Simulation summary

1. NaSc2S3 [P-3m1, #164]: r2SCAN+rVV10 K0 70 GPa
2. Hf2TaPt6 [Cmcm], (100) surface: DFT (r2SCAN) electron work function 4.94 eV
3. TaVO4 [I4_1md, #109], temperature: 300: Boltzmann equation in r2SCAN+U r2SCAN+U average phonon linewidth-to-frequency ratio at 300 K 1.7 %, off-diagonal share of the phonon thermal conductivity at 300 K in an r2SCAN+U BTE calculation 4.62 %
4. Hf3Zr2C2 [Cm, #8]: DFT (r2SCAN) calculated energy gap 0.00 eV